Computed values

- monoclinic Cu₅PtNi₅W (Cm): EAM (force field) (remark: doubtful: it relaxed to a cell whose proportions differ from the given one's by over 8%) shear modulus (Hill average) 52.46 GPa, Young's modulus (Hill average) 142.2 GPa, highest zone-centre vibration of the computed cell 291.6 cm⁻¹, energy of mixing from WPt6Cu5 and WNi6Cu5 in the Cmmm structure -13.10 meV/atom, Poisson's ratio (Hill average) 0.355, longitudinal speed of sound in a polycrystal 4.470 km/s
- AuInSe2 (Fmm2): GAM volume 32.7 Å³ per atom
- monoclinic RuLa₂Ca (C2/m), neutral H at an interstitial site, 24-atom host supercell, chemical potentials taken from the elemental phases: DFT (PBEsol) defect formation energy -0.78 eV
- rhombohedral GaIr₃Y₂ (R-3m): r2SCAN meta-GGA density of states within about 0.4 eV of the Fermi level 0.594 states/eV per atom
- monoclinic ordered Ga₀.₈₇₅Al₀.₁₂₅P₀.₃₇₅As₀.₆₂₅ (Cm), Bi substituting for As (site 4 of 5), 1 in every 10 substituted: MACE-MPA-0 (machine-learned potential) substitution energy 1.36 eV
- monoclinic Sr₄Al₂Ge₂BiAs (Pm): DFT (PBEsol) energy of formation -0.56 eV per atom
- ThCu2P2 (P-3m1), (11-20) surface, 7.9 Å film: HSE06 hybrid DFT ionization potential 3.92 eV
- tetragonal Ni₉V₂Ge (P4/mmm), neutral Ni vacancy (site 2 of 4), supercell of 48 atoms: r2SCAN meta-GGA mean outward shift of the defect site's first shell of neighbours -0.028 Å, largest shift of a host atom 0.092 Å
- chalcopyrite CdSiAs₂, Fe substituting for Cd, 1 in every 8 substituted: r2SCAN meta-GGA substitution energy 0.98 eV
- monoclinic ordered Sc₀.₅Ga₀.₂₅Al₀.₂₅N (C2/m), (010)-oriented surface, 4.6 Å thick layer: EV93 electron affinity 2.55 eV
- monoclinic ordered Ge₀.₉Si₀.₁ (Cm), Ga substituting for Ge (site 4 of 9), 1 in every 45 substituted: HSE06 hybrid DFT calculated widest gap near the Fermi level 0.784 eV, calculated gap between filled and empty levels 0.000 eV
- CaLaPdAu, (110) film, about 10 Å thick, with Ni for the outermost Au: r2SCAN meta-GGA density of states within about 0.2 eV of the Fermi level 0.730 states/eV per atom
- tetragonal SnAgBaNaSe₄ (I-4), Sr substituting for Na, 1 in every 4 substituted: r²SCAN+SOC (remark: doubtful: it includes the strain energy of another functional's geometry) substitution energy -0.60 eV
- SrCa3Zn2 (P4/mmm): PET-OMAD-S (machine-learned potential) elastic constant C44 16.77 GPa, Poisson's ratio (Hill average) 0.218, longitudinal speed of sound in a polycrystal 3.858 km/s, transverse speed of sound in a polycrystal 2.317 km/s, elastic Debye temperature 244.3 K
- rhombohedral Zr₃O₂ (R-3c), (10-11)-oriented surface, 9.2 Å thick layer: r2SCAN meta-GGA density of states within about 0.2 eV of the Fermi level 0.549 states/eV per atom
- rhombohedral LaHCl₂ (R3m), free-standing 2D crystal, 1L nanosheet: HSE06+D3 calculated smallest direct gap 6.090 eV
- cubic Ga₂MgCa (Fm-3m), In substituting for Mg, 1 in every 8 substituted: DFT-LDA (remark: doubtful: it includes the strain energy of another functional's geometry) substitution energy 0.33 eV
- triclinic Ni₇PdFe₄ (P-1), neutral Pd-on-Fe antisite (next to 3 Fe, 8 Ni and 1 Pd), supercell of 24 atoms: r2SCAN meta-GGA mean outward shift of the defect site's first shell of neighbours 0.037 Å, largest shift of a host atom 0.085 Å
- monoclinic AuCsTe₂Se (C2/c): DFT-LDA mean electron mass 0.75 electron masses
- tetragonal Fe₂B (I4/mcm), Pt substituting for Fe, 1 in every 16 substituted: r2SCAN meta-GGA density of states within about 0.4 eV of the Fermi level 0.469 states/eV per atom, spin polarisation near the Fermi level -35.50 %, net spin moment of the cell 33.84 μB, largest spin moment on one atom 2.449 μB
- rhombohedral Ni₃PtCo (R3m): HSE06 hybrid DFT calculated band gap 0.00 eV
- cubic Al₃MnBa (Pm-3m), neutral Al vacancy, supercell of 40 atoms: rMS-RPBEl (remark: doubtful: the cells may be in different spin or electronic states, so their differences needn't come from the stated change) density of states within about 0.4 eV of the Fermi level 0.413 states/eV per atom
- In2Ga4As5Sb (C2): HSE06 hybrid DFT calculated widest gap near the Fermi level 0.751 eV, calculated gap between filled and empty levels 0.751 eV
- hexagonal Sn₂Al₃ZnCa₃ (P-62m), (10-10)-oriented surface, 18.8 Å thick layer: DFT (PBEsol) density of states within about 0.2 eV of the Fermi level 0.420 states/eV per atom
- trigonal AlLiCs₂Cl₆ (P-3m1): DFT (PBEsol) energy of formation -1.92 eV per atom
- rhombohedral In₂YKBr₆ (R3), neutral Y-on-In antisite (site 2 of 2), 30-atom host supercell, chemical potentials taken from the elemental phases: MS0 (remark: doubtful: it includes the strain energy of another functional's geometry) defect formation energy -0.41 eV
- rhombohedral PbHgO₃ (R-3): DFT (PBEsol) volume 14.5 Å³ per atom
- orthorhombic SnPd₇P₂ (Fmmm): r²SCAN+D3(BJ) density of states within about 0.2 eV of the Fermi level 0.438 states/eV per atom
- orthorhombic ordered Hf₀.₅Ti₀.₅W₇ (Cmmm), neutral W vacancy (site 4 of 6), 32-atom host supercell, chemical potentials taken from the elemental phases: r²SCAN+SOC (remark: doubtful: it includes the strain energy of another functional's geometry) defect formation energy 4.05 eV
- orthorhombic Ag₃Sr₅ (Fmmm), Ba substituting for Sr (4-fold site), 1 in every 20 substituted: HSE06 hybrid DFT density of states within about 0.4 eV of the Fermi level 0.613 states/eV per atom
- tetragonal CoCu₂Br₄ (I-42m): HISS hole mass (harmonic mean over directions) 0.979 m_e, largest spin moment on one atom 2.699 μB
- monoclinic Cu₃NiPt₂ (C2/m): DFT-LDA (remark: doubtful: it includes the strain energy of another functional's geometry) energy of formation -0.10 eV per atom